First-principles data

Crystal  Symmetry  Theory  Result
NbW2Cr  F-43m  DFT (r2SCAN)  computed Eg^SOC 0.00 eV
Y2Fe2CP2  C2/m  DFT (r2SCAN)  Y 4d partial density of states at the Fermi level per eV per Y atom 0.51; Fe 3d partial density of states at the Fermi level per eV per Fe atom 0.84; C 2p partial density of states at the Fermi level per eV per C atom 0.13; P 3p partial density of states at the Fermi level per eV per P atom 0.18